Mg3Hg [P63/mmc] was studied in r²SCAN, where its spectral reflectance R(λ) at 450 nm equals 77 %, its spectral reflectance R(λ) at 550 nm equals 75 %, its spectral reflectance R(λ) at 633 nm equals 74 % and its spectral reflectance R(λ) at 650 nm equals 73 %. Within r²SCAN, monoclinic Ca2Pd2Au3 [No. 12] is found to have a shear modulus G of 27.5 GPa, a Young modulus of 75.0 GPa, a Poisson's ratio ν of 0.36, a density of 10.4 g/cc, a B of 89.2 GPa and an elastic anisotropy index Aᵁ of 0.75. TlAuI2Cl2 [C2/c] was studied in r2SCAN+rVV10, where its theoretical E_gap equals 1.08 eV. monoclinic Ag5OF5 [No. 12] was studied in r²SCAN, where its Drude plasma energy ħΩ_p equals 0.84 eV, its v_F,rms equals 1.06 ×10⁵ m/s, its ρ_0λ product equals 80.5 ×10⁻¹⁶ Ω m², its minimum plasma energy ħω_p equals 0.46 eV, its Drude plasma energy (maximum over directions) equals 1.18 eV and its ρλ along the most favorable axis equals 46.5 ×10⁻¹⁶ Ω m².